crystal & symmetry & functional & result \\
\hline
RbCrP2S7 & C2 & r²SCAN shifted to the HSE06 gap & refractive index at 589 nm (perpendicular to the ab plane) 2.19; refractive index at 589 nm (along b) 2.37; refractive index at 589 nm (along a) 2.43 \\
HfGeTe3 & Pnma & r²SCAN+rVV10 & quadrupole coupling size (Ge) 14.5 MHz; highest NQR line (Ge) 2.31 MHz \\